DFT results

Task: estimate the r2SCAN+rVV10 result for amorphous Al$_{34.8}$Li$_{8.7}$O$_{56.5}$ (remark: a learned potential made the glass).
Answer: optical relative permittivity ε$_{opt}$ 2.72 and static dielectric constant ε$_{0}$ 8.43

Task: estimate the r2SCAN+rVV10 result for amorphous SiAsSe (atomic ratio Si:As:Se = 36:28:36) (remark: a learned potential made the glass).
Answer: optical relative permittivity ε$_{opt}$ 7.26 and static dielectric constant ε$_{0}$ 9.51

Q: What does r2SCAN+rVV10 give for amorphous Si$_{24.3}$Ge$_{9}$O$_{66.7}$ (remark: a learned potential made the glass; the cells have voids)?
A: The optical relative permittivity ε$_{opt}$ is 2.22 and the static dielectric constant ε$_{0}$ is 4.10.

Q: What does r2SCAN+rVV10 give for amorphous Na–O–Si (16.7 at.% Na, 58.3 at.% O and 25 at.% Si) (remark: a learned potential made the glass)?
A: The optical relative permittivity ε$_{opt}$ is 2.25 and the static dielectric constant ε$_{0}$ is 5.84.

Task: estimate the r2SCAN+rVV10 result for amorphous AsTeS (atomic ratio As:Te:S = 40:25:35) (remark: a learned potential made the glass).
Answer: optical relative permittivity ε$_{opt}$ 9.91 and static dielectric constant ε$_{0}$ 16.3

Task: estimate the r2SCAN+rVV10 result for amorphous Si–Ca–O–N (29.7 at.% Si, 14 at.% Ca, 22.6 at.% O and 33.8 at.% N) (remark: a learned potential made the glass).
Answer: optical relative permittivity ε$_{opt}$ 3.51 and static dielectric constant ε$_{0}$ 10.4

Task: estimate the r2SCAN+rVV10 result for amorphous Ga26Ge20Se54 (remark: a learned potential made the glass).
Answer: optical relative permittivity ε$_{opt}$ 8.75 and static dielectric constant ε$_{0}$ 16.6

Q: What does r2SCAN+rVV10 give for amorphous GeTeSe (atomic ratio Ge:Te:Se = 34:15:51) (remark: a learned potential made the glass)?
A: The optical relative permittivity ε$_{opt}$ is 8.29 and the static dielectric constant ε$_{0}$ is 12.9.

Task: estimate the r2SCAN+rVV10 result for amorphous Si42Al23Zr23B12 oxide (remark: a learned potential made the glass).
Answer: optical relative permittivity ε$_{opt}$ 2.70 and static dielectric constant ε$_{0}$ 7.16

Q: What does r2SCAN+rVV10 give for amorphous Zn$_{20.3}$Ge$_{9.8}$W$_{7.5}$O$_{62.4}$ (remark: a learned potential made the glass)?
A: The optical relative permittivity ε$_{opt}$ is 3.55 and the static dielectric constant ε$_{0}$ is 11.2.

Task: estimate the r2SCAN+rVV10 result for amorphous Hf$_{31.4}$La$_{2.4}$O$_{66.3}$ (remark: a learned potential made the glass).
Answer: optical relative permittivity ε$_{opt}$ 4.35 and static dielectric constant ε$_{0}$ 21.7

Task: estimate the r2SCAN+rVV10 result for amorphous Zr$_{23.1}$Ba$_{6.8}$Ti$_{5.7}$O$_{64.4}$ (remark: a learned potential made the glass).
Answer: optical relative permittivity ε$_{opt}$ 4.43 and static dielectric constant ε$_{0}$ 21.5

Task: estimate the r2SCAN+rVV10 result for amorphous Ti$_{28.3}$Te$_{5}$O$_{66.7}$ (remark: a learned potential made the glass).
Answer: optical relative permittivity ε$_{opt}$ 5.40 and static dielectric constant ε$_{0}$ 28.8

Q: What does r2SCAN+rVV10 give for amorphous GeAsSe (atomic ratio Ge:As:Se = 17:28:55) (remark: a learned potential made the glass)?
A: The optical relative permittivity ε$_{opt}$ is 7.74 and the static dielectric constant ε$_{0}$ is 11.5.

Task: estimate the r2SCAN+rVV10 result for amorphous Bi$_{27.1}$Al$_{8.2}$Si$_{3.9}$O$_{60.8}$ (remark: a learned potential made the glass).
Answer: optical relative permittivity ε$_{opt}$ 4.53 and static dielectric constant ε$_{0}$ 21.3

Task: estimate the r2SCAN+rVV10 result for amorphous La27Te73 oxide (remark: a learned potential made the glass).
Answer: optical relative permittivity ε$_{opt}$ 4.17 and static dielectric constant ε$_{0}$ 20.9

Task: estimate the r2SCAN+rVV10 result for amorphous Si52Y29K13Ca6 oxide (remark: a learned potential made the glass).
Answer: optical relative permittivity ε$_{opt}$ 2.72 and static dielectric constant ε$_{0}$ 9.02

Task: estimate the r2SCAN+rVV10 result for amorphous GeSeS (atomic ratio Ge:Se:S = 8:36:56) (remark: a learned potential made the glass).
Answer: optical relative permittivity ε$_{opt}$ 5.23 and static dielectric constant ε$_{0}$ 6.04

Task: estimate the r2SCAN+rVV10 result for amorphous Si$_{30.5}$Y$_{3.4}$O$_{66.1}$ (remark: a learned potential made the glass; the cells have voids).
Answer: optical relative permittivity ε$_{opt}$ 2.31 and static dielectric constant ε$_{0}$ 4.87

Task: estimate the r2SCAN+rVV10 result for amorphous Zn0.51Si0.3W0.19Ox (remark: a learned potential made the glass).
Answer: optical relative permittivity ε$_{opt}$ 3.15 and static dielectric constant ε$_{0}$ 9.08

Task: estimate the r2SCAN+rVV10 result for amorphous SiSeS (atomic ratio Si:Se:S = 21:21:58) (remark: a learned potential made the glass).
Answer: optical relative permittivity ε$_{opt}$ 4.18 and static dielectric constant ε$_{0}$ 5.05

Q: What does r2SCAN+rVV10 give for amorphous Zn78Ga12Al10 oxide (remark: a learned potential made the glass)?
A: The optical relative permittivity ε$_{opt}$ is 3.85 and the static dielectric constant ε$_{0}$ is 12.4.

Task: estimate the r2SCAN+rVV10 result for amorphous B37Si32Y31 oxide (remark: a learned potential made the glass).
Answer: optical relative permittivity ε$_{opt}$ 2.83 and static dielectric constant ε$_{0}$ 8.10

Q: What does r2SCAN+rVV10 give for amorphous Al74Y15Ti11 oxide (remark: a learned potential made the glass)?
A: The optical relative permittivity ε$_{opt}$ is 3.31 and the static dielectric constant ε$_{0}$ is 12.6.